| crystal | symmetry | system | method | remark | result |
|---|---|---|---|---|---|
| tetragonal Al₄PAs₂Sb | I-4 | in the unit cell of Ga₄PAs₂Sb | HSE06 hybrid DFT | - | calculated smallest direct gap 1.740 eV |
| Lu3AgO6 | P2/m | - | HSE06 hybrid DFT | doubtful: it includes the strain energy of another functional's geometry | formation energy -2.66 eV per atom |